{"compound": "magnesium diffusing along a symmetric Σ3 (111)[1-10] tilt boundary in FCC copper", "method": "r2SCAN", "remark": "this method missed its lab check", "energy barrier for migration along [1-10] of the pair formed by Mg on a Cu site and a Cu vacancy [eV]": 0.76, "energy barrier for migration along [11-2] of the pair formed by Mg on a Cu site and a Cu vacancy [eV]": 0.76}